DFT results

Formula, System, Functional, Remark, ¹⁷O NMR quadrupolar coupling parameter C_Q [MHz]
amorphous InGaZnO4 with a low mass density of 4.75 g cm⁻³, "O atom (bonded to 2 Ga and 1 Zn at 1.83 to 1.90 Å), defect-free, quenched sample 8", r2SCAN with semicore states, "such values missed their lab check; a learned potential made the glass; the sign means little, as η is near 1", 5.46